Computed values

Compound, System, Theory, Remark, C_Q (e²qQ/h) of ⁶⁷Zn [MHz]
amorphous In-Zn oxide (In:Zn = 1:2), "Zn atom (bonded to 4 O; 3.93 Å from the defect) at an O vacancy (charge 0; the missing O was bonded to 2 In and 2 Zn; nearest metals In at 1.7 Å, Zn at 2.1 Å, Zn at 2.4 Å, In at 2.6 Å and Zn at 3.2 Å)", HSE06 on r²SCAN geometries, such values missed their lab check; a learned potential made the glass; it may ionize in a larger cell, 22.7
amorphous Ga-Zn oxide (Ga:Zn = 1:1), "Zn atom (bonded to 4 O; 2.52 Å from the defect) at interstitial H (charge -1; as a hydroxyl; nearest metals Zn at 2.5 Å, Ga at 2.6 Å, Ga at 2.6 Å, Zn at 2.7 Å and Zn at 2.9 Å)", LAK on r²SCAN geometries, such values missed their lab check; a learned potential made the glass; metals trap two of the electrons, 18.7